{"formula": "Ru(CH2CHCHCH2)(CO)3 on Ru(0001) with 7.5 preadsorbed NH per nm²", "case": "cell cross-section 1.59 nm^2", "xc": "r²SCAN+rVV10//rev-vdW-DF2", "remark": "the same calculation in rev-vdW-DF2 missed its lab check on clean surfaces; a ligand is bound by another atom than usual; the layer has a lower arrangement that the search missed; it binds differently on the clean surface", "change in adsorption energy from the clean surface (positive if weaker) [eV]": 1.51}
{"formula": "gas-phase ligand exchange Pt(MeCp)(CH3)3 + GeH4 → PtH(MeCp)(CH3)2 + GeH3CH3", "xc": "ωB97X-D3(BJ)", "reaction entropy at 298 K and 1 bar [J/(mol K)]": 21.2, "zero-point contribution to the reaction enthalpy [kJ/mol]": 4.3}
{"formula": "amorphous Al2O3 with an amorphous ZrO2 overlayer", "case": "O atom (bonded to 3 Zr at 2.08 to 2.19 Å; 2.8 Å from the defect's centre; 4.0 Å into the amorphous ZrO2 from the interface) at an O vacancy (charge +2; 5.5 Å into the amorphous ZrO2 from the interface) in a stack", "xc": "r²SCAN ΔSCF on HSE06 geometries", "remark": "atoms' shifts narrowly missed their lab check; one small model of the interface; includes a wider rearrangement of the stack", "core-level O 1s binding-energy shift (relative to the mean line inside the amorphous ZrO2 without the defect) [eV]": 0.10}
{"formula": "clean Cu(111) surface after addition of 1.5 O/nm²", "case": "recoil ejection of CuO from the surface, kick along the outward normal to the group CuO as a whole with ligands that it shared with its neighbours, which has 9 Cu-Cu and 2 O-Cu bonds to the surface and whose Cu lies 1.09 Å below the highest atom, 0.66 nm² cell at 0 K", "xc": "r²SCAN+rVV10 on r²SCAN geometries", "remark": "the same calculation in r2SCAN missed its lab check on differences between elements' cohesive energies", "frozen-atom removal energy (to take neutral CuO far away with every atom frozen) [eV]": 6.70}
{"formula": "reaction of Ta(CH3O)2(NH2)3 with NH3 to form Ta(CH3O)(NH2)4 and CH3OH in the gas phase", "xc": "ωB97M-V//ωB97X-D3(BJ)", "Eckart tunneling factor at the highest transition state (100 °C)": 1, "Eckart tunneling factor at the highest transition state (200 °C)": 1, "Eckart tunneling factor at the highest transition state (300 °C)": 1, "Eckart tunneling factor at the highest transition state (400 °C)": 1}
{"formula": "Ge dangling bond (backed by two Si and one Ge) with B in place of the Ge near the interface of SiO2 on relaxed Si0.5Ge0.5(001)", "case": "Si0.5Ge0.5 side of interface 1, d = 0.9 Å", "xc": "r2SCAN meta-GGA", "remark": "one site in one model; shallow levels aren't counted", "stable charge with the Fermi level at the VBM of Si0.5Ge0.5 [e]": 0.00, "stable charge with the Fermi level at the CBM of Si0.5Ge0.5 [e]": -1}
{"formula": "first transition state in the aqueous cleavage of the Ti-O bond of Ti(OSiH3)2(OH)-OSiH3 (a cluster model of a silicate of Ti) by F⁻", "case": "3 further explicit waters, etchant at 1 mol/L, a path on which the metal first binds the new group; at this point: Ti-F forms", "xc": "B3LYP-D4/C-PCM", "Ti-O distance (bond to the leaving group) [Å]": 1.807, "magnitude of the imaginary frequency [cm-1]": 92, "Ti-F distance (forming bond) [Å]": 2.876, "angle between the forming bond and the bond to the leaving group [degrees]": 168}
{"formula": "hydrogen-passivated Ge(100)-2×1 surface with one hydrogen atom on each dimer atom", "case": "etch step (*Ge)2Ge(OH)2 + HF(g) → (*Ge)GeF(OH)2 + *GeH (HF breaking the Ge-Ge back bond; once the site has reacted with 1 H2O), supercell cross-section 1.28 nm²", "xc": "HSE06-D3(BJ)//r²SCAN+rVV10", "remark": "its k-points omit Γ, so the gap may be too wide", "theoretical gap of the thin slab with its surface states (before the step) [eV]": 1.81, "highest occupied level of the slab (before the step, relative to vacuum) [eV]": -5.14, "lowest unoccupied level of the slab (before the step, relative to vacuum) [eV]": -3.34, "theoretical gap of the thin slab with its surface states (at the transition state) [eV]": 1.76, "theoretical gap of the thin slab with its surface states (with the products adsorbed) [eV]": 1.85}
{"formula": "bare θ-TaN(0001), ending in Ta", "case": "F atom (in F4Mo; bonded to Mo, and to Ta of the surface; one of 2 alike) of reacted MoF6 (split into F4Mo (on Ta) and 2 × F (on Ta)), coverage 1.12 per nm²", "xc": "RPBE ΔSCF on r²SCAN+rVV10 geometries", "remark": "not checked against measurements; the surface is metastable, as it has a lower form; other products may be lower", "core-level F 1s binding-energy shift (relative to F bonded to Mo in gaseous MoF6, after adding the adsorbate-free surface's work function) [eV]": -2.97}
{"formula": "Zr", "sg": "P63/mmc", "case": "Os on Zr's site at the I2 stacking fault on (0001)", "xc": "r2SCAN meta-GGA", "remark": "this method missed its lab check; a lower structure may be missing; may be too low, as whole planes slid", "change in the fault energy per 1% of sites (estimated for a dilute random solution) [mJ/m²]": -7.8}
{"formula": "amorphous In2O3", "case": "In atom (with a share of the trapped electrons; neighbours O at 2.16, 2.18, 2.21, 2.32 and 2.43 Å; nearest metal In at 2.83 Å; 2.75 Å from the defect) at interstitial H (charge -1; as a hydroxyl; nearest metals In at 2.5 Å, In at 2.6 Å, In at 2.8 Å, In at 2.8 Å and In at 3.0 Å)", "xc": "HSE06 ΔSCF on r²SCAN geometries", "remark": "not checked against measurements; a learned potential made the glass; it may ionize in a larger cell; metals trap two of the electrons, and in HSE06 such forms are almost never as stable as charge +1; includes a lasting rearrangement of the glass; without the cell's charged background, about 0.2 eV higher per unit of positive charge", "core-level In 3d binding-energy shift (relative to its element's mean in the defect-free film) [eV]": -0.13}
{"formula": "AlHCl2 + SiH4 → AlH2Cl + SiH3Cl (gas-phase ligand exchange)", "xc": "PW6B95-D3(BJ)//ωB97X-D3(BJ)", "remark": "not checked against measurements", "reaction enthalpy at 298 K [kJ/mol]": 70.8}
{"formula": "amorphous In-Ga-Zn oxide (In:Ga:Zn = 1:1:4)", "case": "metal with a share of the trapped electrons at an O vacancy holding one H (charge -1; with two electrons trapped on metals)", "xc": "r²SCAN ΔSCF", "remark": "not checked against measurements; a learned potential made the glass; some sites may ionize in a larger cell; some sites include a lasting rearrangement of the glass; most sites are probably less stable than at charge +1", "scatter (1σ) of the core-level Ga 2p binding-energy shift (over 7 sites where that is Ga) [eV]": 0.45}
{"formula": "(111)-oriented Si slab with one Si-H bond per top atom, to which 2.6 HCl per nm² is then added", "case": "recoil ejection of Si from the surface, kick along the outward normal to the Si atom and not to its ligands, which has 1 Si-Si and 3 Si-Cl bonds to the surface or its ligands and lies 0.82 Å below the highest atom, 1.15 nm² cell at 0 K, one trajectory after a recoil of 4.707 eV", "xc": "r²SCAN molecular dynamics", "angle of its flight from the normal (as the SiCl3 comes clear) [degrees]": 1, "kinetic energy of its lateral motion (as the SiCl3 comes clear) [eV]": 0.00, "kinetic energy of its rotation and vibration (as the SiCl3 comes clear) [eV]": 1.00, "kinetic energy of the slab (as the SiCl3 comes clear) [eV]": 0.20, "largest displacement in the slab (as the SiCl3 comes clear) [Å]": 0.18}
{"formula": "adlayer of Me-amd on Al/Cu-terminated η2-CuAl(001) (axes b < c < a)", "case": "1.48 nm² cell, Me-amd: N,N'-dimethylacetamidinate", "xc": "RPBE//rev-vdW-DF2", "remark": "not checked against measurements", "mean formation energy per adsorbate (0.7 per nm², against CH4(g), NH3(g) and H2(g)) [eV]": 3.92, "mean formation energy per adsorbate (1.4 per nm², against CH4(g), NH3(g) and H2(g)) [eV]": 4.11, "mean formation energy per adsorbate (2.0 per nm², against CH4(g), NH3(g) and H2(g)) [eV]": 4.15, "mean formation energy per adsorbate (2.7 per nm², against CH4(g), NH3(g) and H2(g)) [eV]": 4.29, "mean formation energy per adsorbate (3.4 per nm², against CH4(g), NH3(g) and H2(g)) [eV]": 4.82}
{"formula": "amorphous In-Ga oxide (In:Ga = 1:2)", "case": "O atom (bonded to 2 In and 2 Ga; 2.49 Å from the defect) at interstitial H (charge +1; as a hydroxyl; nearest metals Ga at 2.3 Å, In at 2.6 Å, In at 2.6 Å, Ga at 2.7 Å and Ga at 2.7 Å)", "xc": "LAK on r²SCAN geometries", "remark": "such values missed their lab check; a learned potential made the glass", "quadrupole coupling C_Q of ¹⁷O [MHz]": 1.00}